Simulation summary

| Compound | Symmetry | Case | Method | Result |
|---|---|---|---|---|
| NbMoCu3Al3 | Pmm2, No. 25 | -2.4% uniaxial deformation along [001] | GGA-PBEsol | calculated E_gap 0.00 eV |
| LiAlSiS4 | I-4, No. 82 | - | GGA-PBEsol | formation energy -1.02 eV atom⁻¹ |